K2MgSnS4 (space group I-42m), on the lattice of K2MgGeS4 by DD-PBE0 -> calculated direct gap E_g,dir 4.439 eV
Sn₂LaKO₆ (space group C2/m) by DD-r2SCANH+SOC -> calculated direct gap E_g,dir 5.885 eV
AlGaScN₃ (space group I4mm), at 4 GPa by DD-RSH-CAM -> calculated direct gap E_g,dir 2.181 eV
HgAu₂SiS₃Te (space group Cm), +1.5% biaxial strain in the (001) plane by DFT (LDA) (remark: doubtful: the gap is so narrow that the bands may be crossed or inverted) -> calculated direct gap E_g,dir 0.201 eV